DFT results

PET-OMAD-S (machine-learned potential) gives CoGa2TaZr5 (#8) (near configuration) an interaction energy of the pair (negative for attraction) of 0.339 eV.
CHGNet 0.3.0 (machine-learned potential) gives C6MoNb2Ta9 (#8) (near configuration) an interaction energy of the pair (negative for attraction) of 0.019 eV.